DFT results

- TiN(111), with a full layer of O in the places of the next N, and H on one O in three, carrying the product of O-H* + MoCp2H2 → O-MoH(C5H5)2* + H2, reaction MoH(C5H5)2* + H2 → MoH2(C5H5)* + CpH, cell footprint 0.93 nm²: RPBE//r2SCAN+rVV10 (remark: not checked against measurements; from a constrained structure, not a true saddle; the precursor's own reaction is doubtful; the reference surface relaxed to a lower form) transition-state energy relative to the adsorbed state 1.13 eV, apparent barrier (transition state vs. separated reactants) 1.19 eV
- amorphous HfO2 with 6.7 OH per nm², reaction C3H4F3S* → C3H3F3 + S* + H* at a full inhibitor layer of CF3C2H4SH (bound by CF3C2H4SH + OH* → C3H4SF3* + H2O; 3.3 per nm²), 1.19 nm² cell: HSE06-D3(BJ)//r2SCAN+rVV10 (remark: r2SCAN+rVV10 missed its lab check on layers' densities and losses; one patch of a glass that a learned potential made) activation energy Ea 2.06 eV, E_rxn, adsorbed final state 1.43 eV, reaction energy with products at infinite separation 2.02 eV, E_des of the gaseous product 0.59 eV